DFT results

Crystal; Symmetry; Theory; Energy of formation [eV per atom]
monoclinic Ni3Te2; P21/m; r2SCAN+rVV10; -0.16
rhombohedral KAgPtBr6; R3; r2SCAN+rVV10; -0.74
orthorhombic K2CoTe2; Ibam; r2SCAN meta-GGA; -0.82
tetragonal Ba2CuOsO6; I4/mmm; r2SCANh; -1.94
RbCr2SbTe2; P63/mmc; r2SCAN+rVV10; -0.56
triclinic PdICl; P-1; r2SCAN+rVV10; -0.46
orthorhombic Lu3BiO6; Cmc21; r2SCAN meta-GGA; -3.09
LiFe2F6; P42/mnm; r2SCAN meta-GGA; -2.71
orthorhombic Rb2K2O(O2); Cmmm; r2SCAN+rVV10; -1.12
rhombohedral TiVC2; R-3m; r2SCAN meta-GGA; -0.77
monoclinic lutetium tantalate; P2/c; DFT (PBE); -3.21
orthorhombic ScNiGa2; Cmcm; DFT (PBE); -0.64
orthorhombic La2MgAl2; Cmmm; r2SCAN meta-GGA; -0.33
tetragonal NaAlThO4; I4mm; r2SCAN meta-GGA; -3.25
triclinic LiMg3Mn2Te6; P1; r2SCAN meta-GGA; -0.81
monoclinic Li3Ba2NbN4; C2/c; r2SCAN meta-GGA; -0.99